The (010) surface of CoS4Zr2 (Cm) (3.6 Å film) was studied in DFT-PBEsol, where its IP equals 5.15 eV.
A slab model of the (101) surface of PtTe (about 14 Å thick) was studied in DFT-PBEsol, where its electronic DOS in a window of about ±0.2 eV centered on the Fermi energy equals 0.112 states/eV per atom.
Within DFT-PBEsol, the (110) surface of Zr (Fm-3m) (4.7 Å film) is found to have a surface energy σ of 1.82 J m-2. In the lab, Zr (α (hcp), P63/mmc) shows a mean surface energy of 1.9 J/m².
Within DFT (LDA), Ga5Zn3 (R-3m) is found to have a formation energy of 0.07 eV/atom.
The (010) surface of Mn3NaO6 (C2/m) (4.2 Å film) was studied in DFT-r2SCAN, where its computed band gap Eg equals 0.32 eV.
A nanosheet of CdI2 (P-3m1) (4 layers) was studied in r²SCAN+D3(BJ), where its effective mass of electrons equals 0.47 mₑ.
CSc2Sn2Y2 (I4/mmm) was studied in sX-LDA, where its computed band gap Eg equals 0.00 eV.
A V_W^0 center in B2 MoW (Pm-3m) (32-atom cell, Mo-rich) was studied in PBEsol+SOC, where its defect formation enthalpy ΔHf equals 3.24 eV.
An Ag_Cu center in NiAs-type CuSn (1 in 16) was studied in DFT-PBEsol, where its substitutional energy equals 0.26 eV.
Cu2HfS3 (C2/m) was studied in PET-MAD-S 1.6+D3(BJ) (machine-learned potential), where its formation energy equals -1.08 eV/atom.
An In_As^0 center in AlAsIn3N3 (Pm) (32-atom cell) was studied in DFT (LDA), where its electronic DOS in a window of about ±0.4 eV centered on the Fermi energy equals 0.102 states/eV per atom.
An Ag_Au center in Au2Cu3 (P4/m) (1 in 12) was studied in r²SCAN+rVV10, where its electronic DOS in a window of about ±0.4 eV centered on the Fermi energy equals 0.277 states/eV per atom.
Li4GeO4 (Cmcm) was studied in GW (G₀W₀@HSE06), where its computed band gap Eg equals 7.68 eV.
Within DFT-r2SCAN, the (001) surface of Cu4InPd7 (P-1) (13.2 Å film) is found to have an avg. NN distance rNN of 2.633 Å, a slab thickness d between the centres of the outermost atoms of 11.22 Å and a shortest interatomic distance d_min of 2.601 Å.
Ga2In2N5Sc (Cm) was studied in DFT-HSE06, where its computed largest energy gap near the Fermi level equals 2.152 eV and its computed HOMO-LUMO gap equals 2.152 eV.
Within vdW-DF3-opt2, the (001) surface of pyrite-type O2Pt (9.8 Å film) is found to have an IP of 6.68 eV.